First-principles data

DFT (r2SCAN) run on TiN in No. 225, tensile axis [100], superimposed isotropic tension held at 2 GPa, remaining stresses relaxed, with the hydrostatically expanded crystal as the stress and strain reference (remark: past the first instability in r2SCAN) finished: volume change (at 10% tensile strain) = 6.8 %, volume change (at 12.5% tensile strain) = 8.5 %, volume change (at 15% tensile strain) = 10.2 %, volume change (at 17.5% tensile strain) = 11.8 %
DFT (r2SCAN) run on TaN in P-6m2, WC-type structure, in uniaxial strain normal to (0001), lateral lattice held (remark: past the first instability in r2SCAN) finished: volume change (at 33% tensile strain) = 33.0 %, volume change (at 36% tensile strain) = 36.0 %, volume change (at 39% tensile strain) = 39.0 %
DFT (r2SCAN) run on Al₂O₃ in No. 167, corundum lattice, sheared along [11̄00] on the (0001) plane, remaining stresses kept at zero finished: volume change (at 1.4% shear strain) = 0.0 %, volume change (at 3.5% shear strain) = 0.1 %, volume change (at 7% shear strain) = 0.4 %, volume change (at 10.5% shear strain) = 1.0 %, volume change (at 14% shear strain) = 1.8 %, volume change (at 17.5% shear strain) = 3.1 %
DFT (r2SCAN) run on NiAl in No. 221, under uniaxial compression along [111], all other stress components relaxed finished: volume change (at 0.8% compressive strain) = -0.5 %, volume change (at 2% compressive strain) = -1.2 %, volume change (at 4% compressive strain) = -2.5 %, volume change (at 6% compressive strain) = -3.7 %, volume change (at 8% compressive strain) = -5.0 %, volume change (at 10% compressive strain) = -6.3 %
DFT (r2SCAN) run on SiC in No. 186, 4H structure, (101̄0)[1̄21̄0] shear strain applied, other strain components free to relax finished: volume change (at 21% shear strain) = -0.3 %, volume change (at 24.5% shear strain) = -0.6 %, volume change (at 28% shear strain) = -1.0 %, volume change (at 31.5% shear strain) = -1.7 %, volume change (at 35% shear strain) = -2.6 %
DFT (r2SCAN) run on MoSi₂ in No. 139, C11b-type, sheared along [11̄1] on the (110) plane, remaining stresses relaxed to zero finished: volume change (at 21% shear strain) = 2.5 %, volume change (at 24.5% shear strain) = 3.3 %, volume change (at 28% shear strain) = 4.2 %, volume change (at 31.5% shear strain) = 5.2 %
DFT (r2SCAN) run on Si3N4 in P63/m, β-Si3N4-type structure, in biaxial tension in (0001), equal strains in the plane, free along its normal finished: volume change (at 12% biaxial strain) = 22.5 %, volume change (at 12.8% biaxial strain) = 24.3 %, volume change (at 14% biaxial strain) = 26.8 %, volume change (at 16% biaxial strain) = 31.8 %
DFT (r2SCAN) run on CoSi₂ in No. 225, fluorite, sheared on the (001) plane in the [110] direction, all other stresses relaxed to zero (remark: past the first instability in r2SCAN) finished: volume change (at 14% shear strain) = 0.6 %
DFT (r2SCAN) run on Si in Fd-3m, ordered alloy with O on 1 of 16 Si sites, neutral Si15O cell of symmetry Imm2, in shear on (111) along [11-2], other stresses relaxed (remark: the cell distorts with no load, and only one orientation of that was followed) finished: volume change (at 21% shear strain) = -1.3 %, volume change (at 24.5% shear strain) = -2.0 %, volume change (at 28% shear strain) = -2.7 %, volume change (at 31.5% shear strain) = -3.6 %, volume change (at 35% shear strain) = -4.5 %
DFT (r2SCAN) run on AlN in No. 186, ordered substitutional alloy with Si occupying 1/8 of the N sites, wurtzite phase, neutral Al₈N₇Si cell with P3m1 symmetry, under uniaxial tensile stress in the [0001] direction (remark: run without spin, though a magnetic state lies lower at the highest stress) finished: volume change (at 10.4% tensile strain) = 6.9 %, volume change (at 10.7% tensile strain) = 7.2 %, volume change (at 11% tensile strain) = 7.4 %
DFT (r2SCAN) run on InP in No. 216, ordered substitutional alloy with S occupying 1/8 of the P sites, cell formula In₈P₇S, SG F4̄3m, charge 0, shear plane (111), shear direction [112̄], other σij = 0 finished: volume change (at 1.4% shear strain) = 0.0 %, volume change (at 3.5% shear strain) = 0.0 %, volume change (at 7% shear strain) = -0.3 %, volume change (at 10.5% shear strain) = -0.7 %, volume change (at 14% shear strain) = -1.2 %, volume change (at 17.5% shear strain) = -1.9 %
DFT (r2SCAN) run on Al in Fm-3m, under a constant hydrostatic pressure of 8 GPa, in tension along [111], other stresses relaxed, stress and strain counted from the hydrostatic state finished: volume change (at 15% tensile strain) = 9.2 %, volume change (at 17.5% tensile strain) = 11.0 %
DFT (r2SCAN) run on Mo in No. 229, uniaxial strain ⊥ (100), zero transverse strain (remark: past the first instability in r2SCAN) finished: volume change (at 12% tensile strain) = 12.0 %, volume change (at 15% tensile strain) = 15.0 %, volume change (at 18% tensile strain) = 18.0 %, volume change (at 21% tensile strain) = 21.0 %, volume change (at 24% tensile strain) = 24.0 %, volume change (at 27% tensile strain) = 27.0 %
DFT (r2SCAN) run on RuAl in Pm-3m, in biaxial tension in (111), equal strains in the plane, free along its normal (remark: run without spin, though a magnetic state lies lower at the highest stress; past the first instability in r2SCAN) finished: volume change (at 22% biaxial strain) = 38.6 %, volume change (at 24% biaxial strain) = 42.5 %
DFT (r2SCAN) run on Ga₂O₃ in No. 12, β-Ga2O3 type, a > c > b, monoclinic angle 104°, [100] tension, other stress components relaxed finished: volume change (at 1% tensile strain) = 0.4 %, volume change (at 2.5% tensile strain) = 0.9 %, volume change (at 5% tensile strain) = 2.0 %, volume change (at 7.5% tensile strain) = 3.1 %, volume change (at 8.8% tensile strain) = 3.7 %, volume change (at 10% tensile strain) = 4.5 %
DFT (r2SCAN) run on Rh in No. 225, tensile axis [100], superimposed isotropic tension held at 2 GPa, remaining stresses relaxed, with the hydrostatically expanded crystal as the stress and strain reference (remark: run without spin, though a magnetic state lies lower at the highest stress) finished: volume change (at 1% tensile strain) = 0.4 %, volume change (at 2.5% tensile strain) = 1.1 %, volume change (at 5% tensile strain) = 2.2 %, volume change (at 7.5% tensile strain) = 3.4 %, volume change (at 10% tensile strain) = 4.7 %
DFT (r2SCAN) run on C in No. 227, under (111)[11̄0] shear, all other stress components relaxed finished: volume change (at 21% shear strain) = 1.3 %, volume change (at 24.5% shear strain) = 1.8 %, volume change (at 28% shear strain) = 2.2 %, volume change (at 29% shear strain) = 2.4 %, volume change (at 29.8% shear strain) = 2.5 %, volume change (at 30.6% shear strain) = 2.8 %
DFT (r2SCAN) run on TiSi2 in Fddd, C54 structure, axes b < a < c, in shear on (001) along [110], other stresses relaxed finished: volume change (at 21% shear strain) = 0.6 %, volume change (at 23.6% shear strain) = 0.9 %, volume change (at 24.5% shear strain) = 1.0 %, volume change (at 25.4% shear strain) = 1.1 %, volume change (at 26.2% shear strain) = 1.3 %, volume change (at 28% shear strain) = 1.6 %
DFT (r2SCAN) run on Ag in No. 225, tensile axis ∥ [110], all other σij = 0 finished: volume change (at 8.8% tensile strain) = 1.5 %, volume change (at 10% tensile strain) = 1.5 %
DFT (r2SCAN) run on SrTiO₃ in No. 221, cubic perovskite structure, in tension along [111], other stresses relaxed (remark: in r2SCAN the structure is unstable, or nearly so, even before it's strained; run without spin, though a magnetic state lies lower at the highest stress) finished: volume change (at 15% tensile strain) = 8.6 %, volume change (at 17.5% tensile strain) = 10.2 %, volume change (at 20% tensile strain) = 11.8 %, volume change (at 22.5% tensile strain) = 13.4 %, volume change (at 25% tensile strain) = 15.2 %, volume change (at 27.5% tensile strain) = 16.9 %
DFT (r2SCAN) run on Ru in No. 194, under equibiaxial tensile strain in the (101̄0) plane, relaxed along the normal finished: volume change (at 0.8% biaxial strain) = 1.1 %, volume change (at 2% biaxial strain) = 2.8 %, volume change (at 4% biaxial strain) = 5.7 %
DFT (r2SCAN) run on LiTaO₃ in No. 161, LiNbO₃ structure, under uniaxial compressive stress along [0001] finished: volume change (at 0.8% compressive strain) = -0.3 %, volume change (at 2% compressive strain) = -0.8 %, volume change (at 4% compressive strain) = -1.6 %, volume change (at 6% compressive strain) = -2.4 %, volume change (at 8% compressive strain) = -3.2 %, volume change (at 10% compressive strain) = -4.0 %
DFT (r2SCAN) run on SiO₂ in No. 152, α-quartz form, balanced biaxial tensile strain parallel to (112̄0), with Poisson relaxation along the normal (remark: past the first instability in r2SCAN) finished: volume change (at 26% biaxial strain) = 27.1 %, volume change (at 26.5% biaxial strain) = 27.7 %
DFT (r2SCAN) run on Ge in No. 227, uniaxial strain ⊥ (111), zero transverse strain finished: volume change (at 1.2% tensile strain) = 1.2 %, volume change (at 3% tensile strain) = 3.0 %, volume change (at 6% tensile strain) = 6.0 %, volume change (at 9% tensile strain) = 9.0 %, volume change (at 12% tensile strain) = 12.0 %, volume change (at 15% tensile strain) = 15.0 %
DFT (r2SCAN) run on BAs in F-43m, in tension along [111], other stresses relaxed finished: volume change (at 1% tensile strain) = 0.8 %, volume change (at 2.5% tensile strain) = 2.1 %, volume change (at 5% tensile strain) = 4.3 %, volume change (at 7.5% tensile strain) = 6.5 %, volume change (at 10% tensile strain) = 8.8 %, volume change (at 12.5% tensile strain) = 11.1 %
DFT (r2SCAN) run on W in No. 229, tensile axis [111], superimposed isotropic tension held at 2 GPa, remaining stresses relaxed, with the hydrostatically expanded crystal as the stress and strain reference finished: volume change (at 15% tensile strain) = 6.3 %, volume change (at 17.5% tensile strain) = 7.5 %, volume change (at 20% tensile strain) = 8.7 %, volume change (at 22.5% tensile strain) = 9.9 %, volume change (at 25% tensile strain) = 11.0 %, volume change (at 27.5% tensile strain) = 11.8 %
DFT (r2SCAN) run on RuSi in No. 221, tensile axis ∥ [110], all other σij = 0 (remark: past the first instability in r2SCAN) finished: volume change (at 7.5% tensile strain) = 3.5 %, volume change (at 10% tensile strain) = 5.0 %, volume change (at 12.5% tensile strain) = 6.5 %, volume change (at 15% tensile strain) = 8.1 %, volume change (at 17.5% tensile strain) = 9.8 %, volume change (at 20% tensile strain) = 11.6 %
DFT (r2SCAN) run on GaP in No. 216, tensile axis ∥ [110], all other σij = 0 finished: volume change (at 30% tensile strain) = 9.9 %, volume change (at 32.5% tensile strain) = 8.9 %
DFT (r2SCAN) run on Cu in Fm-3m, in shear on (111) along [11-2], other stresses relaxed finished: volume change (at 15.8% shear strain) = 0.3 %, volume change (at 17.5% shear strain) = 0.4 %
DFT (r2SCAN) run on GaAs in F-43m, under a constant hydrostatic tension of 2 GPa, in tension along [111], other stresses relaxed, stress and strain counted from the hydrostatic state finished: volume change (at 13.8% tensile strain) = 11.5 %, volume change (at 15% tensile strain) = 12.7 %, volume change (at 17.5% tensile strain) = 15.3 %
DFT (r2SCAN) run on WSi₂ in No. 139, C11b structure, uniaxial compression along [100], all other stress components relaxed finished: volume change (at 0.8% compressive strain) = -0.5 %, volume change (at 2% compressive strain) = -1.3 %, volume change (at 4% compressive strain) = -2.5 %, volume change (at 6% compressive strain) = -3.6 %, volume change (at 8% compressive strain) = -4.6 %, volume change (at 10% compressive strain) = -5.5 %
DFT (r2SCAN) run on La2O3 in P-3m1, A-type structure, in shear on (10-11) along [-12-10], other stresses relaxed (remark: the indices depend on the axes' setting, which may be turned 180° about c from the usual one) finished: volume change (at 21% shear strain) = 3.7 %, volume change (at 24.5% shear strain) = 4.6 %, volume change (at 28% shear strain) = 5.4 %, volume change (at 31.5% shear strain) = 6.1 %, volume change (at 35% shear strain) = 6.4 %